DFT results

Compound  Space group  Method  net spin moment [μ_B/atom]
Sn(PO4)F·H2O  P2_1/c  r2SCAN meta-GGA  0.0
TiZn4MgLi2S8  P-4  r2SCAN meta-GGA  0.0